NiAs-type NbS (space group P63/mmc), (11-20) surface, 6.5 Å film by DFT-PBEsol → average DOS within approximately ±0.2 eV of the Fermi level 0.770 states/eV per atom
rock-salt indium(II) selenide(001) surface, slab thickness = 14.5 Å by DFT-PBEsol → average DOS within approximately ±0.2 eV of the Fermi level 0.434 states/eV per atom